First-principles data

4H-SiC, substitutional tantalum on the carbon site, 4H polytype, C k site, charge state +1, Ta relaxed off-site, free-carrier scattering neglected, defect concentration 1×10²⁰ cm⁻³ / HSE06 (partly with r2SCAN force constants) + T-matrix and Boltzmann transport (remark: the same calculation in r2SCAN missed its lab check on dopants that give free carriers; the defect's scattering is probably a little low; from a small supercell, whose images affect the defect strongly) / in-plane (⊥ c) lattice thermal conductivity at 300 K: 107 W/(m K) / phonon thermal conductivity parallel to the c-axis at T = 300 K: 98.6 W/(m K)